Computed values

formula, case, method, remark, harmonic freq. (intensity-weighted avg.) [cm^-1]
alpha-cristobalite SiO2 (101) surface carrying 4.9 × 10¹⁴ single silanols/cm², "band of the antisymmetric C-H stretch of CH3 bonded to O (4 modes per cell) at the reacting site after the step O-Hf(OMe)3* + H2S → O-Hf(OMe)2(SH)* + MeOH (earlier: Hf(OMe)4 monomer binds at O-H and loses OMe as MeOH), cell area 1.6 nm²", rev-vdW-DF2, such values missed their lab check in r2SCAN+rVV10; the product may have lower forms, 2980